structurally amorphous W65P35, melt-quench model by GGA-PBEsol (remark: a learned potential made the glass) -> shortest distance from P to the nearest P 2.27 Å, shortest distance from P to the nearest W 2.28 Å, shortest distance from W to the nearest W 2.53 Å
NiSi (Pnma), randomly placed P atoms on Si sites, 12.0 per 100 lattice sites, or 24% of the Si sites by GGA-PBEsol -> shortest distance from P to the nearest P 2.68 Å, shortest distance from P to the nearest Si 2.59 Å, shortest distance from P to the nearest Ni 2.19 Å, shortest distance from Si to the nearest Si 2.59 Å, shortest distance from Si to the nearest Ni 2.24 Å, shortest distance from Ni to the nearest Ni 2.56 Å
Co (cobalt) (P63/mmc), random distribution of P on the Co sublattice, concentration of 3.1 per 100 lattice sites, magnetic moments initialized parallel by GGA-PBEsol -> shortest distance from P to the nearest P 2.85 Å, shortest distance from P to the nearest Co 2.29 Å, shortest distance from Co to the nearest Co 2.37 Å
amorphous Ir65P35, melt-quenched by GGA-PBEsol (remark: a learned potential made the glass) -> shortest distance from P to the nearest P 2.17 Å, shortest distance from P to the nearest Ir 2.20 Å, shortest distance from Ir to the nearest Ir 2.55 Å
Mo (Im-3m), randomly placed P atoms on Mo sites, 12.0 per 100 lattice sites by GGA-PBEsol -> shortest distance from P to the nearest P 2.65 Å, shortest distance from P to the nearest Mo 2.38 Å, shortest distance from Mo to the nearest Mo 2.52 Å
amorphous Ru65P35, melt-quenched by GGA-PBEsol (remark: a learned potential made the glass) -> shortest distance from P to the nearest P 2.17 Å, shortest distance from P to the nearest Ru 2.17 Å, shortest distance from Ru to the nearest Ru 2.44 Å
TiSi2 (titanium disilicide) (Fddd), random distribution of P on the Si sublattice, concentration 9% on the silicon sublattice, 6.2 per 100 sites overall by GGA-PBEsol -> shortest distance from P to the nearest P 2.58 Å, shortest distance from P to the nearest Ti 2.47 Å, shortest distance from P to the nearest Si 2.45 Å, shortest distance from Ti to the nearest Ti 3.00 Å, shortest distance from Ti to the nearest Si 2.50 Å, shortest distance from Si to the nearest Si 2.46 Å